DFT results

r2SCAN+D3(BJ) gives trigonal Sn2TeSe6 (space group No. 162) a hole mass (harmonic mean over directions) of 1.016 m_e and a highest zone-centre vibration of the computed cell of 246.3 cm⁻¹. r2SCAN+SOC predicts that monoclinic CsRb3Br8 (space group No. 8) (remark: doubtful) has a hole mass (harmonic mean over directions) of 0.856 m_e.